Calculated properties

Compound	Symmetry	Theory	Bulk elastic modulus [GPa]
Ag4Cu5	P3m1	EAM (force field)	111